In the lab, Ga2Te3 (sphalerite type, F-43m) shows a band gap of 1.1 eV. r2SCAN predicts that monoclinic Ga<sub>2</sub>Te<sub>3</sub> (space group Cm) has a theoretical largest gap near E<sub>F</sub> of 0.625 eV and a theoretical highest occupied to lowest unoccupied eigenvalue gap of 0.625 eV.

PBE0 predicts that Sc substituting for In in Rb2KInF6 (space group I4/m) (1 in 4) has a theoretical largest gap near E<sub>F</sub> of 8.489 eV and a theoretical highest occupied to lowest unoccupied eigenvalue gap of 8.489 eV.

HSE06+SOC predicts that tetragonal Fr<sub>2</sub>VOF<sub>5</sub> (space group I4mm) has a theoretical largest gap near E<sub>F</sub> of 4.594 eV and a theoretical highest occupied to lowest unoccupied eigenvalue gap of 4.594 eV.

Experimentally, CdSe (P63mc) has a band gap of 1.74 eV (300 K). HSE06 gives B1 CdSe a theoretical largest gap near E<sub>F</sub> of 0.304 eV and a theoretical highest occupied to lowest unoccupied eigenvalue gap of 0.304 eV.

r²SCAN50 predicts that the neutral U vacancy (VU) in monoclinic Cs<sub>2</sub>UO<sub>2</sub>Cl<sub>4</sub> (space group C2/m) (36-atom supercell) has a theoretical largest gap near E<sub>F</sub> of 3.232 eV and a theoretical highest occupied to lowest unoccupied eigenvalue gap of 3.155 eV.

PBE0@PBE gives Te at the S position (TeS) (site 4 of 6) in trigonal Sn<sub>2</sub>S<sub>3</sub>Se (space group P3m1) (substituted fraction x = 1/18) a theoretical largest gap near E<sub>F</sub> of 2.054 eV and a theoretical highest occupied to lowest unoccupied eigenvalue gap of 2.054 eV.

r²SCAN0 predicts that tetragonal Cs<sub>2</sub>AgF<sub>5</sub> (space group P4/mmm) (remark: doubtful: the cells may be in different spin or electronic states, so their differences needn't come from the stated change) has a theoretical largest gap near E<sub>F</sub> of 4.000 eV.

r2SCAN predicts that B at the Si position (BSi) in tetragonal Cu<sub>2</sub>MnSiSe<sub>4</sub> (space group I-42m) (substituted fraction x = 1/4) has a theoretical largest gap near E<sub>F</sub> of 0.768 eV and a theoretical highest occupied to lowest unoccupied eigenvalue gap of 0.000 eV.